Computed values

crystal, symmetry, case, theory, result
W-Pt-In compound WPt9In2, P4/mmm, "neutral In-site vacancy (V_In), periodic cell with 24 atoms", HISS, D(E) averaged from about 0.4 eV below to about 0.4 eV above E_F 0.439 states/eV per atom
Ti-Nb-Al compound TiNb2Al2, P4/mbm, -, DFT-PBEsol, D(E) averaged from about 0.4 eV below to about 0.4 eV above E_F 0.774 states/eV per atom
hexagonal close-packed Ti, -, "La at a substitutional site (La_Ti), substituted fraction x = 1/36", DFT-HSE06, D(E) averaged from about 0.4 eV below to about 0.4 eV above E_F 0.728 states/eV per atom
Ta-W compound TaW2, I4/mmm, "neutral interstitial N (N_i), periodic cell with 27 atoms", LAK, D(E) averaged from about 0.4 eV below to about 0.4 eV above E_F 0.323 states/eV per atom
magnesium manganese phosphide MgMnP, P4/nmm, "Sn-for-Mg substitution (Sn_Mg), substituted fraction x = 1/8", r2SCAN+rVV10, D(E) averaged from about 0.4 eV below to about 0.4 eV above E_F 0.470 states/eV per atom; near-E_F spin polarization 36.46 %; net spin magnetization integrated over the cell 22.33 μ_B; maximum local spin moment 3.053 μ_B
LaYSbTe, R3m, "neutral Y vacancy, 28-atom cell", MS-B86bl, D(E) averaged from about 0.4 eV below to about 0.4 eV above E_F 0.343 states/eV per atom
barium niobium oxide Ba2Nb5O9, P4/mmm, -, DFT (LDA), D(E) averaged from about 0.4 eV below to about 0.4 eV above E_F 0.218 states/eV per atom
Fe-Pt-Ni compound Fe5Pt4Ni, Pmmm, -, GAM, D(E) averaged from about 0.4 eV below to about 0.4 eV above E_F 0.708 states/eV per atom; near-E_F spin polarization -57.44 %; maximum local spin moment 3.091 μ_B
yttrium palladium boride Y2Pd6B, Fm-3m, "neutral Pd on the Y site (Pd_Y), periodic cell with 36 atoms", r2SCAN+SOC, D(E) averaged from about 0.4 eV below to about 0.4 eV above E_F 0.387 states/eV per atom
tantalum niobium rhenium sulfide TaNb2ReS8, Imm2, "neutral S-site vacancy (V_S) (site 2 of 4), periodic cell with 24 atoms", r2SCAN+rVV10, D(E) averaged from about 0.4 eV below to about 0.4 eV above E_F 0.242 states/eV per atom
Hf-Ta-Fe compound HfTaFe4, F-43m, "Nb-for-Ta substitution (Nb_Ta), 25% Nb doping", r2SCAN+rVV10, D(E) averaged from about 0.4 eV below to about 0.4 eV above E_F 0.722 states/eV per atom; near-E_F spin polarization 1.95 %; net spin magnetization integrated over the cell 28.93 μ_B; maximum local spin moment 2.352 μ_B
Hf3TiC2S2, P3m1, "B-for-C substitution (B_C) (next to 3 Hf and 3 Ti), substituted fraction x = 1/8", HSE12, D(E) averaged from about 0.4 eV below to about 0.4 eV above E_F 0.156 states/eV per atom